Simulation summary

[TASK] interstitial H near the interface of amorphous Al2O3 on ZnO(11-20), within amorphous Al2O3, 1.9 Å off interface 1, attached to 1 O in charge state q = +1, to 1 Al in charge state q = -1 (remark: one site in one model; one charge is only metastable; the same calculation in HSE06 missed its lab check): E(+1/0) − E_V, with E_V of ZnO = 4.66 eV, E(+1/-1) − E_V, with E_V of ZnO = 2.64 eV